Calculated properties

At the PBE+D3(BJ) level, B4 N3 P1 (Pmm2, no. 25) shows an electron effective mass of 0.31 electron masses.

At the MACE-MPA-0 (machine-learned potential) level, the lanthanum zirconium oxide La₄Zr₃O₁₂ (R-3, no. 148) (+4.5% shear strain between [11-20] and [0001]) shows an energy relative to the unstrained cell of 6.298 meV/atom and a shear stress of 3.160 GPa.

At the DFT (PBEsol) level, In3GaAl2Sb6 (P-4m2) (-2% biaxial strain in the (001) plane) shows a lattice constant a of 4.399 Å, a lattice constant c of 19.29 Å, a density of 5.334 g/cm³, a mean distance to the nearest neighbour of 2.694 Å, a shortest distance from Sb to its first shell of neighbours of 2.656 Å and a longest distance from Sb to its first shell of neighbours of 2.789 Å.

At the DFT (r2SCAN) level, NaCl-type NdTe shows a density of states within about 0.2 eV of the Fermi level of 1.958 states/eV per atom, a mean Fermi velocity of 1.438 10⁵ m/s, a spin polarisation near the Fermi level of 84.54 % and a largest spin moment on one atom of 3.456 μB. Experimentally, it has an ordered moment of 1.1 μB (cubic, for Nd, 4.2 K).

At the LAK level, ordered NaTa₀.₅Nb₀.₅O₃ (Pmm2, no. 25) (at 9 GPa) shows a volume of 12.2 Å³ per atom.

At the DFT (PBEsol) level, the titanium niobium silicide TiNbSi₂ (Immm, no. 71) (-3.6% uniaxial strain along [010]) shows a longest distance from Nb to its first shell of neighbours of 2.858 Å and a mean transverse strain of 0.919 %.

At the DFT (PBE) level, FeIr₆Pt intermetallic (P4/mmm, no. 123) shows a density of states within about 0.2 eV of the Fermi level of 1.231 states/eV per atom, a spin polarisation near the Fermi level of 21.36 % and a largest spin moment on one atom of 2.551 μB.

According to vdW-DF-C09, CrNbO4 (I-4m2) has a largest spin moment on one atom of 2.608 μB.

According to DFT (PBE), cubic PbHfO3 (Pm-3m) has a formation energy of -2.47 eV per atom.

According to HSE06@PBE, the gallium selenide GaSe (P-6m2, no. 187) has a calculated smallest direct gap of 1.526 eV. In experiments on it, the smallest direct gap is 2.13 eV (ε, single crystal, 4.2 K, magneto-optical absorption).

According to TPSS, a free-standing 2D crystal of F1 Ge1 H6 P1 (remark: doubtful) has an ionization energy of 7.08 eV.

According to DFT (LDA), Hg2Zn2S3Se (P3m1) has a bulk modulus of 69 GPa.

According to PBE+D3(BJ), ordered W₀.₅Mo₀.₅S₁.₅Se₀.₅ (Cm, no. 8) (-1.5% biaxial strain in the (100) plane) has a longest distance from W to its first shell of neighbours of 2.520 Å and a strain normal to the (100) plane of 0.793 %.

According to rev-vdW-DF2, the calcium tin oxide CaSnO₂ (P4mm, no. 99) has a density of 4.521 g/cm³, a mean distance to the nearest neighbour of 2.216 Å, a lattice constant a of 3.971 Å, a lattice constant c of 4.443 Å and a mean distance from the Ca site to its 4 nearest neighbours of 2.264 Å.

According to PET-OMat-S (machine-learned potential), As1 Br2 Pb2 Rb1 (P-6m2, no. 187) has an elastic constant C44 of 12.75 GPa, a Poisson's ratio (Hill average) of 0.316, a longitudinal speed of sound in a polycrystal of 2.584 km/s, a transverse speed of sound in a polycrystal of 1.342 km/s and an elastic Debye temperature of 136.7 K.

According to DFT (PBEsol), Br1 Cl2 Cs1 Pb1 (P4/mmm, no. 123) (-3% uniaxial strain along [100], other dimensions held) (remark: without LO-TO splitting) has a highest zone-center phonon of 178 cm⁻¹.

According to DFT (PBEsol), Al1 As4 B4 N1 (R3m, no. 160) (remark: without LO-TO splitting) has a highest zone-center phonon of 889 cm⁻¹.

At the GFN1-xTB (tight binding) level, C4 Si1 (R3m, no. 160) (+2% biaxial strain in the (0001) plane) shows a calculated smallest direct gap of 2.580 eV.

At the hybrid DFT (HSE06) level, TiS2 (P42/nmc) shows a calculated band gap of 0.73 eV. When TiS2 (C6 (CdI2 type), P-3m1) is measured, the optical gap is 0.7 eV (298 K, near-stoichiometric, slightly Ti-rich).

According to r2SCAN+D3(BJ), B2 MgAu (at 15 GPa) has a density of states within about 0.2 eV of the Fermi level of 0.244 states/eV per atom and a mean Fermi velocity of 14.35 10⁵ m/s.

According to rVV10, Ge2Ga2Te5 (P-3m1) (at 2 GPa) has a lattice constant a of 4.154 Å, a lattice constant c of 16.37 Å, a density of 6.263 g/cm³, a mean distance to the nearest neighbour of 2.863 Å, a shortest distance from Ge to its first shell of neighbours of 2.922 Å and a longest distance from Ge to its first shell of neighbours of 2.996 Å.

According to PET-OMat-S (machine-learned potential), CoPd3Fe2 (Amm2) has a volume of 13.7 Å³ per atom.

According to PET-MAD-S 1.6 (machine-learned potential), the titanium nitride TiN (+1.5% shear strain between [001] and [110]) has an energy relative to the unstrained cell of 0.781 meV/atom and a shear stress of 1.760 GPa.

According to PET-MAD-S 1.6 (machine-learned potential), ordered In₀.₅Al₀.₅Sb (P-4m2, no. 115) (+4.5% shear strain between [001] and [110]) has an energy relative to the unstrained cell of 5.790 meV/atom and a shear stress of 1.302 GPa.

According to DFT (PBEsol), the tungsten sulfide WS₃ (P4/nmm, no. 129) has a volume of 29.2 Å³ per atom.

At the PBE+D3(BJ) level, CdZnTe2 (P-4m2) (-1.2% biaxial strain in the (110) plane) shows an electron effective mass of 0.08 electron masses.

According to DFT (PBEsol), the cadmium chromium selenide CdCrSe₂ (R3m, no. 160) (+2% uniaxial strain along [11-20]) has a calculated band gap of 0.00 eV.

At the DFT (PBEsol) level, ordered Sr₀.₅Ca₀.₅Zr₀.₅Ti₀.₅O₃ (Pmm2, no. 25) shows a lowest optical phonon at the zone centre (negative if imaginary) of 66.27 cm⁻¹.

According to DFT (PBEsol), the sodium lithium sulfide Na₅LiS₆ (Amm2, no. 38) has a lowest optical phonon at the zone centre (negative if imaginary) of -75.87 cm⁻¹.

At the PET-OMAD-S (machine-learned potential) level, ordered Sc₀.₂₅In₀.₂₅Al₀.₅N (I-4, no. 82) shows a lowest optical phonon at the zone centre (negative if imaginary) of 170.7 cm⁻¹.

According to DFT (LDA), Hf2WTiO8 (Cmmm) (remark: doubtful) has a density of states within about 0.4 eV of the Fermi level of 0.511 states/eV per atom.

According to DFT (PBEsol), 4H-SiC (P6₃mc, no. 186) has a lattice constant a of 3.078 Å, a lattice constant c of 10.07 Å, a density of 3.223 g/cm³, a mean distance to the nearest neighbour of 1.884 Å, a shortest distance from C to its first shell of neighbours of 1.883 Å and a longest distance from C to its first shell of neighbours of 1.894 Å. Experiment gives SiC (P63mc) a = 3.08 Å (4H, may contain about 1 at% Al, X-ray diffraction) and a density of 3.22 g/cm³ (4H, 298 K, from lattice parameters).